First-principles data

[DFT-r2SCAN] rhombohedral Ir3Sc4Zn [R-3m]: cell volume per atom = 16.9 Å³ per atom
[DFT-r2SCAN] tetragonal O5Pr2Re [I4/m] (remark: 4f levels left out): calculated VBM–CBM gap = 1.28 eV